PtNiGeSi (P21/m, no. 11), (010) slab, 5.3 Å thin film by PBEsol -> work function φ 4.79 eV
ordered Hf0.5Ti0.5Ge0.5Si1.5 (C2, no. 5), (100) slab, 6.5 Å thin film by r2SCAN -> work function φ 4.17 eV
bcc In, (111) slab, 4.3 Å thin film by PBEsol -> work function φ 4.13 eV [measured: In (phase not stated): work function 4.12 eV (polycrystal or average over low-index faces)]
monoclinic NiTi, (010) slab, 6.0 Å thin film by PBEsol -> work function φ 4.28 eV